{"formula": "reaction Ru(acac)* + O* → Ru(CH3C(O)CHC(CH2)O)* + OH* on Ru(10-15)", "case": "acac: acetylacetonate", "xc": "harmonic transition-state theory on rev-vdW-DF2", "remark": "this method missed its lab check on barriers", "log10 k_fwd (s⁻¹ per site, unit coverages) at 200 °C": -1.1, "log10 k_fwd (s⁻¹ per site, unit coverages) at 300 °C": 1.2, "log10 k_fwd (s⁻¹ per site, unit coverages) at 400 °C": 2.9, "log10 of the reverse reaction rate per site in s⁻¹ at unit coverages and 300 °C": -1.3}